Simulation summary

At the r2SCAN+rVV10 level, Ta(111) [Im-3m]/Ru(0001) [P63/mmc] shows a work of separation of 5.13 J/m², a shortest distance across of 2.49 Å and a contact potential of -1.18 eV.
At the r2SCAN+rVV10 with HSE06 band edges level, CoPt(001) [P4/mmm] deposited on Mg3NF3(100) [Pm-3m] (remark: this method failed a lab check: a barrier's change between two metals on one substrate) shows an electron barrier of 3.08 eV and a hole barrier of 2.40 eV.
According to r2SCAN+rVV10, SrHg(110) [Pm-3m]/SiGe(110) [F-43m], lattice match 2 has a shortest distance across of 2.76 Å and an interface dipole of -2.09 eV.
At the r2SCAN+rVV10 level, Ti(10-10) [P63/mmc]/InBO3(10-14) [R-3c] shows a shortest distance across of 1.98 Å and an interface dipole of -0.440 eV.
At the r2SCAN+rVV10 level, P-3m1 Sc2C(01-11) on C2/c NdNbO4(110) (remark: this method failed a lab check: work of separation) shows a work of separation of 1.49 J/m².
At the r2SCAN+rVV10 level, Ti(0001) [P63/mmc]/Cu(111) [Fm-3m], lattice match 2 shows a work of separation of 4.16 J/m², a shortest distance across of 2.44 Å and a contact potential of -0.110 eV.
At the r2SCAN+rVV10 with HSE06 band edges level, ScNi2(100) [Fd-3m] deposited on Cs2PbCl6(100) [Fm-3m] (remark: this method failed a lab check: a barrier's change between two metals on one substrate) shows an electron barrier of 0.599 eV and a hole barrier of 1.82 eV.
At the r2SCAN+rVV10 level, ZnGa2O4(100) [Fd-3m]/Si(100) [Fd-3m] shows a work of separation of 2.39 J/m², a shortest distance across of 1.66 Å and an interface dipole of 1.09 eV.
According to r2SCAN+rVV10 with HSE06 band edges, Ibam SiS2(100) on P63mc AlN(11-20) has a valence offset (film less substrate) of -0.854 eV and a conduction offset (film less substrate) of -2.62 eV.
According to r2SCAN+rVV10, BaSe(100) [Fm-3m]/Cu2ZnSnS4(100) [I-4] has a work of separation of 0.448 J/m², a shortest distance across of 2.32 Å and an interface dipole of -1.79 eV.
According to r2SCAN+rVV10 with HSE06 band edges, 1L-WSe2/1L-ZrSe3 has an electron barrier from the lower sheet into the upper of 1.03 eV.
According to r2SCAN+rVV10 with HSE06 band edges, a CsF(100) [Fm-3m]/TmNiSb(110) [F-43m] stack, lattice match 3 (remark: 4f levels left out) has a valence offset (film less substrate) of -6.42 eV and a conduction offset (film less substrate) of 0.541 eV.